Ga2S3 (space group #44), self-trapped hole (STH) by r²SCAN => trapping energy 0.12 eV, level above valence band 0.73 eV, distortion energy 0.61 eV
C10H8CdN6S2 (space group #64), electron self-trapping by r2SCAN+rVV10 => trapping energy 0.27 eV, level below conduction band 0.73 eV, distortion energy 0.46 eV
La2MgNiO6 (space group R-3), self-trapped electron by r²SCAN => trapping energy 0.24 eV, level below conduction band 0.76 eV, distortion energy 0.52 eV, hopping barrier 0.11 eV
SrGe2P2 (space group #105), electron self-trapping by r²SCAN (remark: no self-trapped carrier was found) => trapping energy 0.00 eV
In3AsP2 (space group #9), electron self-trapping by r2SCAN+rVV10 (remark: no self-trapped carrier was found) => trapping energy 0.00 eV
Ba6SnNb4O18 (space group #166), self-trapped hole (STH) by r²SCAN => trapping energy 0.61 eV, level above valence band 1.99 eV, distortion energy 1.38 eV, hopping barrier 0.21 eV
SrS3 (space group #113), electron self-trapping by r²SCAN => trapping energy 0.47 eV, level below conduction band 1.61 eV, distortion energy 1.14 eV, hopping barrier 0.33 eV
GaAlP2 (space group R3m), self-trapped hole by r²SCAN (remark: no self-trapped carrier was found) => trapping energy 0.00 eV